Simulation summary

Formula; Symmetry; Case; Theory; Computed minimum vertical band gap [eV]; measured
monoclinic In₂TeSSe; Cc, no. 9; -; DFT-HSE06; 2.308; -
In4GaSb5; Imm2; -2.4% biaxial strain in the (001) plane; DFT-HSE06; 0.341; unstrained Ga0.2In0.8Sb (alloy, F-43m): band gap 0.23 eV (polycrystal, 300 K, electrical and optical)
tetragonal ordered Mg₀.₇₅Zn₀.₂₅O; P4/nmm, no. 129; -; DFT-PBEsol; 3.438; -
HfO2; P42/nmc; at 7.5 GPa; WC; 4.713; HfO2 (phase not stated) at ambient pressure: smallest direct gap 5.9 eV
trigonal ScTlSnBr₆; P312, no. 149; +1.5% strain along the [11̄00] axis, no transverse cell relaxation; SCAN0; 4.626; -
hexagonal aluminum monosulfide; P6₃/mmc, no. 194; -; DFT (LDA); 2.242; -
rhombohedral CsLuTe₂; R3̄m, no. 166; -; r2SCAN+D3(BJ); 2.301; -
Al4CO4; Cmc21; -2% uniaxial strain along [010]; LMBJ; 5.795; -
WMo2S4Te2; Cm; +2% uniaxial strain along [010], other dimensions held; rVV10; 1.135; -
trigonal GaBP₂; P3m1, no. 156; uniaxial strain ∥ [11̄00]: +2%; DFT-HSE06; 1.603; -
Rb2HfFBr5; I4mm; -; MS1; 3.633; -
BeHgGeTe4; I-4; -; r2SCAN0; 1.976; -